First-principles data

r2SCAN ΔSCF on r2SCAN+rVV10 geometries gives a C atom (in C2H6Si; bonded to 3 H and Si; one of 2 alike) of the adsorbed product of the step O-H* + O-SiMe2(NMe2)* → (O)2SiMe2* + HNMe2 (earlier: SiMe2(NMe2)2 binds at O-H and loses NMe2 as HNMe2) on hydroxylated (0001) surface of α-Al2O3 with a bridging OH density of 15.3 nm⁻² (coverage = 0.73/nm2) (remark: not checked against measurements; the product may have lower forms) a C 1s CLS (ref.: C bonded to 3 H and 1 Si in BDMADMS gas) of -1.45 eV, an initial-state contribution to the C 1s core-level shift relative to C bonded to 3 H and Si in gas-phase SiMe2(NMe2)2 of -0.70 eV and a ΔE_final(C 1s) (screening part of the BE shift, vs C bonded to 3 H and Si in gas-phase SiMe2(NMe2)2) of -0.75 eV.

r2SCAN ΔSCF on r2SCAN+rVV10 geometries predicts that a C atom (in C6H16NSi; bonded to 3 H and C; one of 2 alike) of the adsorbed product of the step O-H* + SiMe3(NEt2) → O-SiMe2(NEt2)* + CH4 on α-cristobalite SiO2 (101) with silanol number α_OH = 4.9 nm⁻² (single silanols) (coverage = 0.61/nm2) (remark: not checked against measurements; the product may have lower forms) has a core-level C 1s binding-energy shift (relative to C bonded to 3 H and C in gaseous SiMe3(NEt2)) of 0.12 eV, an initial-state part of the C 1s shift (relative to C bonded to 3 H and C in gaseous SiMe3(NEt2)) of 0.72 eV and a final-state (screening) part of the C 1s shift (relative to C bonded to 3 H and C in gaseous SiMe3(NEt2)) of -0.60 eV.

r2SCAN ΔSCF on r2SCAN+rVV10 geometries gives a C atom (in C5H9O2; bonded to H and 2 C) of reacted acetylacetone (enol) (turned into C5H9O2 (with H from the slab, on Si)) on Si(111) surface with each outermost Si atom capped by one H atom (coverage = 0.87/nm2) (remark: not checked against measurements; other products may be lower) a C 1s core-electron binding energy shift (ΔCEBE) from the C whose bonded neighbours are H and 2 C in gas-phase H(acac) of -1.62 eV, an initial-state part of the C 1s shift (relative to C bonded to H and 2 C in gaseous Hacac) of -0.21 eV and a final-state (screening) part of the C 1s shift (relative to C bonded to H and 2 C in gaseous Hacac) of -1.41 eV.

PBEsol ΔSCF on r2SCAN+rVV10 geometries gives a C atom (bonded to 2 H, C and Al; C-C 1.53 Å, C-Al 1.97 Å) of intact adsorbed AlEt3 on Mo(110) with half a monolayer of O adsorbed at three-fold hollows in a (2×1) pattern (coverage = 0.89/nm2) (remark: not checked against measurements; at best metastable, as a reacted form is lower) a core-level C 1s binding-energy shift (relative to C bonded to 2 H, C and Al in gaseous AlEt3, after adding the adsorbate-free surface's work function) of -1.02 eV.